Simulation summary

rhombohedral Sc-Ni-Pt-Zn compound Sc4NiPt2Zn(10-11) surface (R-3m) (top layer half a layer of Zn, then Sc) was studied in r2SCAN, where its specific surface energy equals 1.42 J/m^2. Within r2SCAN+rVV10, the (010) surface plane of orthorhombic zinc indium fluoride (ZnInF3) (Cmcm) (top layer In, then 2 F) is found to have a specific surface energy of 0.22 J/m^2. orthorhombic Ir-In compound IrIn3(011) surface (Pnma) (top layer In, then Ir) was studied in r2SCAN, where its specific surface energy equals 0.89 J/m^2. orthorhombic La-Ru-Sn compound La5RuSn2(010) surface (Pbam) (top layer La, then Sn) was studied in r2SCAN, where its specific surface energy equals 0.86 J/m^2. Within r2SCAN+rVV10, the (10-11) surface of GeSb4Te4 (P-3m1) (ending in Te over Sb and Te) is found to have a specific surface energy of 0.47 J/m^2. Within r2SCAN, the (001) surface plane of orthorhombic BaSi (barium monosilicide) (Cmcm) (top layer half a layer of BaSi, then BaSi) is found to have a specific surface energy of 0.58 J/m^2. Within r2SCAN+rVV10, the (110) surface of Ag2HgGeSe4 (I-42m) (ending in half a plane of Ag over Se) is found to have a specific surface energy of 0.46 J/m^2. Within r2SCAN, the (010) surface of BaSn (Cmcm) (ending in Ba over Sn) is found to have a specific surface energy of 0.30 J/m^2.